Simulation summary

r²SCAN + spin-orbit coupling run on orthorhombic Li2La2Si3 (No. 63) (remark: The undoped crystal's own electrons and holes change the coefficient by 10 μV/K or more up to 10²⁰ per cm³ at 300 K, up to 10²¹ at 600 K and up to 10²¹ at 900 K, and the second set's often at heavier doping and lower temperature too. Those values, of which some even have their sign reversed, hang on the overlap, and on giving electrons and holes the same relaxation time. r2SCAN can close a real gap. HSE06 gives these bands no gap) finished: intrinsic S at T = 300 K (DOS scattering model) = 16 μV/K, intrinsic S at T = 600 K (DOS scattering model) = 18 μV/K, intrinsic S at T = 900 K (DOS scattering model) = 15 μV/K
r²SCAN + spin-orbit coupling run on orthorhombic Ca2BiVO6 (No. 36), holes finished: Seebeck coefficient at 600 K and a carrier concentration of 1e+18 cm⁻³ = 754 μV/K, Seebeck coefficient at 600 K and a carrier concentration of 1e+19 cm⁻³ = 555 μV/K, Seebeck coefficient at 600 K and a carrier concentration of 1e+20 cm⁻³ = 356 μV/K, Seebeck coefficient at 600 K and a carrier concentration of 1e+21 cm⁻³ = 155 μV/K